Simulation summary

Crystal & Symmetry & Functional & Result \\
\hline
PtSi$_{3}$ & I4mm & r2SCAN meta-GGA & density 5.97 g/cm3; energy relative to competing phases 322 meV atom⁻¹; cohesive energy per atom 4.94 eV atom⁻¹; D(E$_{F}$) 0.31 per eV per atom \\
BeGa$_{2}$GeN$_{4}$ & Pc & r2SCAN meta-GGA & density 5.58 g/cm3; energy relative to competing phases 31 meV atom⁻¹; cohesive energy per atom 4.74 eV atom⁻¹ \\
ZnHfN$_{2}$ & Pca2$_{1}$ & r2SCAN meta-GGA & density 7.78 g/cm3; cohesive energy per atom 5.51 eV atom⁻¹ \\
Mg3Rh2Sb4 & P-3m1 & r2SCAN+rVV10 & density 6.43 g/cm3; energy relative to competing phases 31 meV atom⁻¹; cohesive energy per atom 3.65 eV atom⁻¹; D(E$_{F}$) 0.27 per eV per atom \\